Computed values

r²SCAN + SOC predicts that CoSbS (cobalt sulfoantimonide) in No. 61 (remark: The undoped crystal's own electrons and holes change the coefficient by 10 μV/K or more up to 10¹⁹ per cm³ at 600 K and up to 10²⁰ at 900 K, and the second set's often at heavier doping and lower temperature too. Those values, of which some even have their sign reversed, hang on the gap, and on giving electrons and holes the same relaxation time. r2SCAN usually makes a gap too narrow) has a Seebeck coefficient Sc of the undoped material at 900 K of 39 μV K⁻¹.
HSE06 + SOC gives Cu2CdGeSe2S2 in No. 42 an intrinsic Saa(600 K) of -515 μV K⁻¹, an intrinsic Saa(900 K) of -337 μV K⁻¹, a Seebeck coefficient Sb of the undoped material at 600 K of -804 μV K⁻¹, a Seebeck coefficient Sb of the undoped material at 900 K of -507 μV K⁻¹, a Seebeck coefficient Sc of the undoped material at 600 K of -703 μV K⁻¹ and a Seebeck coefficient Sc of the undoped material at 900 K of -463 μV K⁻¹.
HSE06 + SOC gives LaInTe2 in No. 38 a Seebeck coefficient Sc of the undoped material at room temperature of 25 μV K⁻¹.
r²SCAN + SOC predicts that YCuO3 in No. 57 (remark: The undoped crystal's own electrons and holes change the coefficient by 10 μV/K or more up to 10¹⁸ per cm³ at 900 K, and the second set's often at heavier doping and lower temperature too. Those values hang on the gap, and on giving electrons and holes the same relaxation time. r2SCAN usually makes a gap too narrow) has an intrinsic Saa(600 K) of 372 μV K⁻¹, a Seebeck coefficient Sb of the undoped material at 600 K of 990 μV K⁻¹ and a Seebeck coefficient Sc of the undoped material at 600 K of -69 μV K⁻¹.
HSE06 + SOC predicts that Ba2MgAsP in No. 36 has a thermopower S (undoped, T = 600 K) of -349 μV K⁻¹.
HSE06 + SOC gives WAl5 in P6322 an intrinsic Saa(600 K) of 2 μV K⁻¹ and a Seebeck coefficient Sc of the undoped material at 900 K of -8 μV K⁻¹.
r²SCAN + SOC gives As2Se3 in P-1 an undoped thermopower at 600 K with ∇T along the direction of best electrical conduction of -406 μV K⁻¹ and an undoped Seebeck coefficient along the third-best conducting direction at 900 K of -80 μV K⁻¹.
HSE06 + SOC predicts that NaCuZrS3 in Cmcm has an intrinsic Saa(600 K) of -69 μV K⁻¹, a Seebeck coefficient Sb of the undoped material at 600 K of -1138 μV K⁻¹ and a Seebeck coefficient Sc of the undoped material at 600 K of 1045 μV K⁻¹.
r²SCAN + SOC gives ordered InSe0.75S0.25 in No. 186 (remark: The undoped crystal's own electrons and holes change the coefficient by 10 μV/K or more up to 10¹⁸ per cm³ at 900 K, and the second set's often at heavier doping and lower temperature too. Those values hang on the gap, and on giving electrons and holes the same relaxation time. r2SCAN usually makes a gap too narrow. HSE06 gives these bands a gap of 1.25 eV) an intrinsic Saa(600 K) of -675 μV K⁻¹ and an intrinsic Saa(900 K) of -459 μV K⁻¹.
r²SCAN + SOC predicts that InSb2Se in No. 12 (remark: The undoped crystal's own electrons and holes change the coefficient by 10 μV/K or more up to 10¹⁹ per cm³ at 300 K, up to 10²⁰ at 600 K and up to 10²⁰ at 900 K, and the second set's often at heavier doping and lower temperature too. Those values hang on the overlap, and on giving electrons and holes the same relaxation time. r2SCAN can close a real gap. HSE06 gives these bands a gap of 0.17 eV) has a thermopower S (undoped, T = 900 K) of 15 μV K⁻¹.
r²SCAN + SOC predicts that rubidium-intercalated graphite (RbC8) (remark: The undoped crystal's own electrons and holes change the coefficient by 10 μV/K or more up to 10²¹ per cm³ at 300 K, up to 10²¹ at 600 K and up to 10²¹ at 900 K, and the second set's often at heavier doping and lower temperature too. Those values, of which some even have their sign reversed, hang on the overlap, and on giving electrons and holes the same relaxation time. r2SCAN can close a real gap. HSE06 gives these bands no gap) has a thermopower S (undoped, T = 300 K) of -7 μV K⁻¹.
r²SCAN + SOC gives ordered Cd0.2Zn0.8Te in No. 156 a thermopower S (undoped, T = 600 K) of -616 μV K⁻¹ and a thermopower S (undoped, T = 900 K) of -444 μV K⁻¹.
HSE06 + SOC gives AgRhS2 in No. 11 a thermopower S (undoped, T = 900 K) of -683 μV K⁻¹.
HSE06 + SOC predicts that Cu2HgGeTe2S2 in Fmm2 has a thermopower S (undoped, T = 300 K) of -287 μV K⁻¹, a thermopower S (undoped, T = 600 K) of -187 μV K⁻¹ and a thermopower S (undoped, T = 900 K) of -144 μV K⁻¹.
HSE06 + SOC predicts that monoclinic germanium monophosphide has a thermopower S (undoped, T = 600 K) of -10 μV K⁻¹ and a thermopower S (undoped, T = 900 K) of -24 μV K⁻¹.
r²SCAN + SOC predicts that BaIr4S8 in C2/m (remark: The undoped crystal's own electrons and holes change the coefficient by 10 μV/K or more up to 10¹⁹ per cm³ at 900 K, and the second set's often at heavier doping and lower temperature too. Those values hang on the gap, and on giving electrons and holes the same relaxation time. r2SCAN usually makes a gap too narrow. HSE06 gives these bands a gap of 1.61 eV) has a thermopower S at 900 K (undoped, direction of second-highest electrical conductivity) of -31 μV K⁻¹.
r²SCAN + SOC gives Ba2SnSe2S2 in No. 11 a thermopower S (undoped, T = 900 K) of -143 μV K⁻¹.
r²SCAN + SOC gives Ag4HfTe4 in No. 121 a thermopower S (undoped, T = 900 K) of 28 μV K⁻¹.
HSE06 + SOC gives BiAsSe3 in No. 11 an undoped thermopower at room temperature with ∇T along the direction of best electrical conduction of -608 μV K⁻¹ and an undoped Seebeck coefficient along the third-best conducting direction at room temperature of -302 μV K⁻¹.
HSE06 + SOC predicts that Au7P10I in No. 162 has an intrinsic Saa(600 K) of 12 μV K⁻¹.
HSE06 + SOC gives GeAsSe in C2/m a thermopower S (undoped, T = 600 K) of -110 μV K⁻¹ and a thermopower S (undoped, T = 900 K) of -112 μV K⁻¹.
HSE06 + SOC gives La2SnS5 in No. 55 an intrinsic Saa(300 K) of -100 μV K⁻¹ and an intrinsic Saa(600 K) of 14 μV K⁻¹.
r²SCAN + SOC predicts that YCuS2 in No. 19 (remark: The undoped crystal's own electrons and holes change the coefficient by 10 μV/K or more up to 10¹⁸ per cm³ at 900 K, and the second set's often at heavier doping and lower temperature too. Those values hang on the gap, and on giving electrons and holes the same relaxation time. r2SCAN usually makes a gap too narrow. HSE06 gives these bands a gap of 2.10 eV) has a thermopower S (undoped, T = 600 K) of -557 μV K⁻¹.
r²SCAN + SOC gives tetradymite-type Bi2TeSe2 (remark: The undoped crystal's own electrons and holes change the coefficient by 10 μV/K or more up to 10¹⁹ per cm³ at 300 K, up to 10²⁰ at 600 K and up to 10²⁰ at 900 K, and the second set's often at heavier doping and lower temperature too. Those values, of which some even have their sign reversed, hang on the gap, and on giving electrons and holes the same relaxation time. r2SCAN usually makes a gap too narrow. HSE06 gives these bands a gap of 0.19 eV) an intrinsic Saa(900 K) of -42 μV K⁻¹.